Task: estimate the r²SCAN result for Th5Sn4 in P63/mcm, No. 193.
Answer: average Bader volume of Th 27.4 Å³ and average Bader volume of Sn 33.1 Å³

Q: What does r²SCAN give for YIrCuGe2 in I-4m2, No. 119?
A: The mean imaginary dielectric constant ε₂ due to interband transitions at wavelengths of 800 to 2500 nm is 34.

Q: What does r²SCAN give for Sr2ScRhO6 in Fm-3m, No. 225?
A: The CIELAB lightness is 41, the redness (a*) is 18, the CIELAB b* (+ yellow, − blue) is 8 and the CIE 1976 a,b chroma is 20.

Task: estimate the r²SCAN result for Hf2Ni3IrSi4 in P-4m2, No. 115.
Answer: Hf 5d orbital occupancy per atom 3.2, centroid of the occupied Hf 5d PDOS (E_F = 0) -3.08 eV, Ni 3d orbital occupancy per atom 8.9, centroid of the occupied Ni 3d PDOS (E_F = 0) -2.98 eV, Ir 5d orbital occupancy per atom 8.1 and centroid of the occupied Ir 5d PDOS (E_F = 0) -4.17 eV